[HSE06] 2H-CuInO₂, Sn on the In site: transition level above valence band (+1/0) = 1.58 eV, transition level below conduction band (+1/0) = 0.10 eV
[r2SCAN+rVV10] rhombohedral Ba₂Pd₂Zn (R3̄m, No. 166): layer thickness between outermost nuclei = 5.07 Å, layer strain when freed = 0.6 %, layer spacing in the crystal = 9.74 Å, shortest contact between layers = 4.59 Å
[HSE06] 4H-SiC, F interstitial (remark: shallow levels aren't counted): highest stable charge = 1 e, lowest stable charge = -1 e
[HSE06] cubic Cs₂TaCl₆ (Fm3̄m, No. 225), (110) slab, 2 Cl termination above Cs₂TaCl₂, from the bulk band edges: ionization energy = 5.0 eV
[r2SCAN with HSE06 band edges] monoclinic Ge(SO₃)₂ (P2₁/c, No. 14), As on the Ge site: emission width at 300 K (hole capture at charge -1) = 0.71 eV
[r2SCAN+rVV10 with HSE06 band edges] monoclinic Ag₂CdSiTeSe₃ (Cm, No. 8), F on the Te site, in the growth that favours it most: formation energy with Fermi level at valence band top (charge +1) = 0.57 eV, formation energy with Fermi level at valence band top (charge 0) = 1.76 eV, formation energy with Fermi level at valence band top (charge -1) = 3.38 eV
[HSE06] fluorite CaF₂, O on the F site next to La on the Ca site: binding energy (positive if they attract) (Fermi level at mid-gap) = 1.22 eV, binding energy (positive if they attract) (between neutral defects) = 5.64 eV
[r2SCAN+rVV10 with HSE06 band edges] Al2BiSb (I-42d), Bi vacancy, in the growth that favours it most (remark: further charges may be stable): formation energy with Fermi level at valence band top (charge +3) = 3.11 eV, formation energy with Fermi level at valence band top (charge +2) = 3.02 eV, formation energy with Fermi level at valence band top (charge +1) = 2.72 eV, formation energy with Fermi level at valence band top (charge 0) = 3.27 eV, formation energy with Fermi level at valence band top (charge -1) = 3.66 eV, formation energy with Fermi level at valence band top (charge -2) = 4.49 eV
[r2SCAN+rVV10] triclinic C₁₂H₁₂CdN₁₂ (P1̄, No. 2), (101) slab, a half layer of N termination above C, a half layer of N and C: surface energy = 0.1 J/m2
[r2SCAN with HSE06 band edges] ZnSiAsP (Cc), Dy on Zn's site (remark: 4f levels left out): transition level above valence band (+1/0) = 1.77 eV, transition level below conduction band (+1/0) = 0.04 eV, transition level above valence band (0/-1) = 1.80 eV, transition level below conduction band (0/-1) = 0.01 eV
[PBE0] monoclinic ordered Hf₀.₅Zr₀.₅O₂ (Pc, No. 7), Y on the Hf site next to Ga on the Hf site, an ordered alloy: transition level above valence band (-1/-2) = 1.47 eV
[r2SCAN+rVV10] monoclinic RaSb₂F₁₂ (C2, No. 5): nearest neighbours (Sb–F) = 1.85 Å, nearest neighbours (Ra–F) = 2.81 Å
[r2SCAN] tetragonal Nb₂₁S₈ (I4/m, No. 87), (310) slab, Nb termination above Nb and Nb: work function = 3.5 eV
[r2SCAN] monoclinic Ca₅Si₂N₆ (C2/m, No. 12), (111̄) slab, Ca (out of CaN) termination above N (out of CaN) and Si, from the bulk band edges: ionization energy = 2.9 eV
[r2SCAN] CoAl₁₋ₓGaₓ (x = 0.767) (Pm3̄m, No. 221), substitutionally disordered alloy: mixing energy = -1.0 meV/atom, interaction parameter = -0.011 eV per shared site, net spin moment = 0.00 μB/atom, density = 8.52 g/cm³, volume above Vegard's law = -0.1 %
[r2SCAN+rVV10] anti-K2NiF4-type Ba₄As₂O, (101) slab, a half layer of BaO termination above Ba, from the bulk band edges: ionization energy = 2.2 eV
[r2SCAN with HSE06 band edges] BaGeO3 (P212121), interstitial Ge, in the growth that favours it most: formation energy with Fermi level at valence band top (charge -2) = 12.39 eV
[r2SCAN+rVV10 with HSE06 band edges] orthorhombic ordered Hg₀.₅Zn₀.₅Se (Pna2₁, No. 33), Se antisite on the Zn site: unpaired electrons (charge +2) = 0.00, unpaired electrons (charge +1) = 1, unpaired electrons (charge 0) = 0.00
[r2SCAN] monoclinic La₂MgRhO₆ (P2₁/c, No. 14): calculated least direct gap = 0.19 eV
[r2SCAN] orthorhombic Y₂B₃C₂ (Cmmm, No. 65): energy of formation = -0.6 eV/atom
[r2SCAN] hexagonal DyCo(CN)₆ (P6₃/mmc, No. 194), (0001) slab, a half layer of Co termination above 3 C, from the bulk band edges (remark: 4f levels left out): ionization energy = 7.5 eV
[r2SCAN] cubic Ta₃Al₂C (P4₁32, No. 213), Pd as a dilute alloying solute (remark: it replaces Al; with a chemical potential of -0.42 eV for the replaced atom): heat of solution from its element = -1.22 eV
[r2SCAN with HSE06 band edges] monoclinic Sr₅Ge₂N₆ (C2/c, No. 15), N self-interstitial, in equilibrium with the phases into which the crystal would decompose (remark: further charges may be stable): formation energy with Fermi level at valence band top (charge -3) = 9.25 eV
[r2SCAN+U] Ba3Cr2MoO9 (P63/mmc), (10-12) surface, ending in Ba (out of BaO2) over half a plane of Ba, 2 O (out of BaO2) and Cr: outer atoms move out from slab middle (Ba) = -0.26 Å